At the DFT-HSE06 level, Ti on Mo's site in free-standing monolayer MoSSe (Janus 2H) (remark: such sites, shapes and spins missed their lab check) shows a minimum Ti–S distance for defect charge +1 of 2.39 Å, a Bader charge of Ti for the defect in charge state +1 of 1.69 e, a minimum Ti–S distance for defect charge 0 of 2.39 Å, a Bader charge of Ti for the defect in charge state 0 of 1.68 e, a net spin polarization N_↑ − N_↓ in the -1 charge state of 1 μB and a minimum Ti–S distance for defect charge -1 of 2.37 Å.